First-principles data

[rev-vdW-DF2] dissociation of adsorbed Al(C₂H₅)F into Al(C₂H₅)* and F* on Al-terminated NiAl(100): Al–F distance in the transition state, breaking bond = 2.94 Å, absolute value of the transition-state imaginary frequency, frozen slab = 74 1/cm, ZPVE correction to the forward barrier height = -0.01 eV
[rev-vdW-DF2] the reaction Al(CH3CH(CH2)CH3)2F* → Al(CH3CH(CH2)CH3)2* + F* on Al-terminated D023-ZrAl3(110): Al–F distance in the transition state, breaking bond = 3.31 Å, absolute value of the transition-state imaginary frequency, frozen slab = 72 1/cm, Bader charge on the adsorbate in the transition state (net) = -1.44 e, ZPVE correction to the forward barrier height = -0.03 eV
[rev-vdW-DF2] dissociation of adsorbed AlF₃ into adsorbed AlF₂ and F on the Al/Ru-terminated RuAl(110) surface: Al–F distance in the transition state, breaking bond = 2.46 Å, absolute value of the transition-state imaginary frequency, frozen slab = 125 1/cm, Bader charge on the adsorbate in the transition state (net) = -0.57 e, ZPVE correction to the forward barrier height = -0.03 eV